Simulation summary

Rb2NaZrOF5 (space group I4mm, #107), (100) facet, 12.3 Å film; DFT-r2SCAN; ⟨d_NN⟩: 2.229 angstrom; film thickness (nucleus to nucleus): 11.76 angstrom; shortest interatomic distance: 1.859 angstrom
ScFeAl2 (space group P4/mmm, #123), (110) facet, 4.1 Å film; DFT-HSE06; net spin moment: 0.66 Bohr magnetons per atom